Carbon incorporated on the oxygen sublattice next to an oxygen vacancy in β-Ga2O3 (charge +1, spin 1/2, on the O site with 3 Ga at a mean 1.91 Å and the O site with 4 Ga at a mean 2.01 Å, about Cs symmetry, nucleus: O with 4 Ga at 1.87 to 2.18 Å, 2.83 Å from the atom with the most spin, mean of 2 alike) was studied in HSE (remark: this charge is never the stable one; the sign means little, as η is near 1), where its quadrupole coupling eQVzz/h of ¹⁷O equals 2.99 MHz and its field-gradient asymmetry η equals 0.95.
A vacancy of In next to a vacancy of O in bixbyite In2O3 (Ia-3) (charge 0, spin 1/2, on the In site with 6 O at a mean 2.19 Å, about C1 symmetry, nucleus: O with 3 In at 2.17 to 2.28 Å, with the most spin) was studied in r2SCAN on HSE06 geometries (remark: this charge is never the stable one), where its quadrupole coupling eQVzz/h of ¹⁷O equals -11.5 MHz and its net spin on the atom (in its Voronoi cell) equals 0.807 electrons.
Within r2SCAN on HSE06 geometries, germanium incorporated on the silicon sublattice next to phosphorus incorporated on the silicon sublattice in low quartz (SiO2) (charge 0, spin 1/2, about C1 symmetry, nucleus: O with 1 Si at 1.60 Å and 1 Ge at 1.78 Å, 1.78 Å from the atom with the most spin, the lower in isotropic coupling's size of 2 such) (remark: this charge is never the stable one) is found to have a quadrupole coupling eQVzz/h of ¹⁷O of -5.86 MHz and a net spin on the atom (in its Voronoi cell) of 0.046 electrons.
Within r2SCAN on HSE06 geometries, an oxygen vacancy in rutile TiO2 (P4_2/mnm, #136) (charge 0, spin 1, about C1 symmetry, nucleus: O with 3 Ti at 1.88 to 1.98 Å, 5.8 Å from the atom with the most spin) (remark: the sign means little, as η is near 1) is found to have a quadrupole coupling eQVzz/h of ¹⁷O of 1.05 MHz.